{"compound": "Pd5In", "space_group": "No. 12", "system": "on the lattice of Pd5Ag", "method": "r²SCAN", "density of electronic states g(E) within roughly 0.2 eV on either side of the Fermi level [states/eV per atom]": 0.763}
{"compound": "Co5Al3", "space_group": "No. 156", "system": "on the lattice of Cu5Al3", "method": "r²SCAN", "density of electronic states g(E) within roughly 0.2 eV on either side of the Fermi level [states/eV per atom]": 0.595, "spin polarisation in the vicinity of the Fermi level [%]": -51.52, "largest local magnetic moment (spin contribution) [μ_B]": 2.065}